compound	case	method	remark	initial-state average ICOHP of the back bonds to Si left unbroken, for surface C that gains 1 added H neighbours [eV]	ICOHP_avg,after of retained C–Si back bonds for surface C coordinated by 1 added H [eV]
4H-SiC(112̄0) with 7.5 HF nm⁻² adsorbed on the initially clean surface	1.07 nm² supercell	r2SCAN+rVV10	from a provisional projection	-8.61	-7.47